When Bi substituting for Pb (Bi_Pb) in tetragonal lead titanium oxide is calculated with r2SCAN meta-GGA, the number of unpaired spins in charge state +1 is 0.0 and the number of unpaired spins in charge state 0 is 1.